Calculations on CrPtS4 (P2/m) (+3% biaxial strain in the (100) plane, other dimensions held) with rVV10 yield a mean nearest-neighbor separation of 2.432 Å, a shortest center-to-vertex distance in the Cr coordination polyhedron of 2.426 Å and a longest Cr bond length in the first coordination shell of 2.436 Å.
With DFT (PBEsol), we obtain for intermetallic Fe2CoNi (No. 123) (strained +3% in shear between [001] and [100]) a mean nearest-neighbor separation of 2.401 Å, a shortest center-to-vertex distance in the Ni coordination polyhedron of 2.389 Å and a longest Ni bond length in the first coordination shell of 2.885 Å.
Calculations on Zn4Se3O (Cm) (on the lattice of Zn4S3O) with DFT (PBEsol) yield a mean nearest-neighbor separation of 2.145 Å and an average distance from the Se site to its 4 nearest neighbors of 2.350 Å.
Calculations on intermetallic PdCd3 (No. 221) (cell parameters taken from ZrCd3) with DFT (PBEsol) yield a mean nearest-neighbor separation of 3.071 Å and an average distance from the Pd site to its 12 nearest neighbors of 3.071 Å.
With DFT (r2SCAN), we obtain for intermetallic La2Ni2In (No. 127) (strained +3% in shear between [110] and [001]) a mean nearest-neighbor separation of 2.793 Å, a shortest center-to-vertex distance in the Ni coordination polyhedron of 2.536 Å and a longest Ni bond length in the first coordination shell of 3.052 Å.
With DFT (r2SCAN), we obtain for a sheet of TiF3 (-1% biaxial strain in its plane) a mean nearest-neighbor separation of 1.983 Å, a thickness d from the bottommost to the topmost atom of 2.040 Å, a shortest center-to-vertex distance in the F coordination polyhedron of 1.983 Å and a longest F bond length in the first coordination shell of 1.983 Å.
With DFT (PBEsol), we obtain for a sheet of CdBrI (+0.8% biaxial strain in its plane) a mean nearest-neighbor separation of 2.861 Å, a thickness d from the bottommost to the topmost atom of 3.224 Å, a shortest center-to-vertex distance in the I coordination polyhedron of 2.953 Å and a longest I bond length in the first coordination shell of 2.953 Å.
Calculations on a sheet of GaTe (+4% uniaxial strain in its plane, at right angles to a shortest lattice vector, other dimensions held) with DFT (PBEsol) yield a mean nearest-neighbor separation of 2.554 Å, a thickness d from the bottommost to the topmost atom of 5.282 Å, a shortest center-to-vertex distance in the Ga coordination polyhedron of 2.414 Å and a longest Ga bond length in the first coordination shell of 2.708 Å.
With DFT (r2SCAN), we obtain for Ga6AsSb5 (No. 8) (strained +0.75% in shear between [001] and [010]) a mean nearest-neighbor separation of 2.589 Å, a shortest center-to-vertex distance in the As coordination polyhedron of 2.489 Å and a longest As bond length in the first coordination shell of 2.543 Å.
With DFT (r2SCAN), we obtain for niobium indium carbide MAX phase (+1.5% (11-20) biaxial strain, out-of-plane dimension fixed) a mean nearest-neighbor separation of 2.420 Å, a shortest center-to-vertex distance in the In coordination polyhedron of 3.089 Å and a longest In bond length in the first coordination shell of 3.218 Å.
Calculations on hafnium germanate (No. 65) (+1.5% strain along [010], no Poisson relaxation) with DFT (PBE) yield a mean nearest-neighbor separation of 1.964 Å, a shortest center-to-vertex distance in the Ge coordination polyhedron of 1.919 Å and a longest Ge bond length in the first coordination shell of 1.985 Å.
Calculations on CdPb2Te3 (cadmium lead telluride) (No. 12) (cell parameters taken from CdHg2Te3) with DFT (PBEsol) yield a mean nearest-neighbor separation of 3.054 Å and an average distance from the Pb site to its 4 nearest neighbors of 3.146 Å.
Calculations on ordered Hf0.5Ti0.5O2 (No. 119) (+2.4% (001) biaxial strain, out-of-plane dimension fixed) with DFT (PBEsol) yield a mean nearest-neighbor separation of 2.005 Å, a shortest center-to-vertex distance in the Hf coordination polyhedron of 2.055 Å and a longest Hf bond length in the first coordination shell of 2.129 Å.
Calculations on a sheet of Mo3S5Se with DFT (PBEsol) yield a mean nearest-neighbor separation of 2.403 Å, a thickness d from the bottommost to the topmost atom of 3.292 Å, a cell length a of 3.161 Å, a lattice parameter b of 16.41 Å and an average distance from the Mo site to its 6 nearest neighbors of 2.412 Å.
Calculations on a two-dimensional crystal of AuInS2 (gold indium sulfide) with DFT (PBE) yield a mean nearest-neighbor separation of 2.478 Å, a thickness d from the bottommost to the topmost atom of 3.551 Å, a cell length a of 4.164 Å and an average S-site bond length (first coordination sphere) of 2.498 Å.
With DFT (PBEsol), we obtain for TaMoC2 (tantalum molybdenum carbide) (No. 166) (+3.6% (10-10) biaxial strain, out-of-plane dimension fixed) a mean nearest-neighbor separation of 2.219 Å, a shortest center-to-vertex distance in the Ta coordination polyhedron of 2.218 Å and a longest Ta bond length in the first coordination shell of 2.257 Å.